Computed values

Task: estimate the PBEsol result for Ba$_{2}$SO in P4/mmm (remark: doubtful: the cell and its end members may not have kept one structure).
Answer: energy of mixing from BaO and BaS in the Fm-3m structure 215.6 meV/atom